Simulation summary

A neutral Ge vacancy (site 5 of 6) in Ge6Si [C2/m] (56-atom cell, Ge-rich) was studied in r²SCAN (remark: doubtful: it includes the strain energy of another functional's geometry), where its formation energy E$_f$ equals 2.91 eV. Within PBEsol, Cu3Au-type InLa$_3$ is found to have a calculated electronic band gap of 0.00 eV. As measured, InLa3 (Pm-3m) has a band gap of 0 eV (a metal, no gap). Within PBEsol, a film with its surfaces parallel to the (001) planes of tungsten disilicide (around 12 Å in thickness) is found to have an electron work function of 4.51 eV. AlGaInN$_3$ [P3m1] was studied in PBE, where its lattice parameter along the a axis equals 3.292 Å, its c-axis lattice parameter equals 8.160 Å, its theoretical density equals 5.498 g/cm3, its avg. NN distance r$_{NN}$ equals 1.967 Å and its shortest nearest-neighbor distance equals 1.870 Å. ScZnInO4 [R3m] was studied in SevenNet-0 (machine-learned potential), where its bulk elastic modulus equals 146 GPa. L12 Au$_3$Pd (111) (9.3-Å-thick slab) was studied in PBE, where its electron work function equals 5.29 eV. Within MACE-MPA-0 (machine-learned potential), Cs3Rb3O2Br2 [Fmmm] is found to have a formation energy from the elements of -1.36 eV atom⁻¹. CGe$_9$Sn$_2$ [Cm] was studied in PBEsol, where its mean Sn–neighbor distance (4 nearest neighbors) equals 2.633 Å and its mean C–neighbor distance (4 nearest neighbors) equals 2.060 Å.